## Ta₃Zr₂CN₄ (#156)
SevenNet-l3i5 (machine-learned potential) results
elastic constant C44: 122.9 GPa
Poisson's ratio (Hill average): 0.291
longitudinal speed of sound in a polycrystal: 6.698 km/s
transverse speed of sound in a polycrystal: 3.636 km/s
elastic Debye temperature: 532.8 K